## KGdPdO$_{3}$ [C2/m], (100) face, O-terminated, with GdO beneath, from the bulk band edges
hybrid DFT (HSE06) results
E$_{vac}$ − E$_{VBM}$: 4.33 eV

## yttrium oxide fluoride [P2$_{1}$/c], (11-1) face, F-terminated, with O beneath, from the bulk band edges
DFT (r2SCAN) results
E$_{vac}$ − E$_{VBM}$: 6.56 eV

## wurtzite beryllia [P6$_{3}$mc], (21-30) face, BeO-terminated, with BeO beneath, from the bulk band edges
hybrid DFT (HSE06) results
E$_{vac}$ − E$_{VBM}$: 8.40 eV

## RbBiSiS4 [P21/c], (010) surface, ending in half a plane of S over half a plane of S and S, from the bulk band edges
hybrid DFT (HSE06) results
E$_{vac}$ − E$_{VBM}$: 6.50 eV